Calculated properties

1. monoclinic Ni3O8Te (P2): r2SCAN+U net spin moment (with spin-orbit coupling) 4.00 μB per formula unit
2. FrN4 (P6/mmm): r2SCAN+rVV10 net spin moment (with spin-orbit coupling) 1.00 μB per formula unit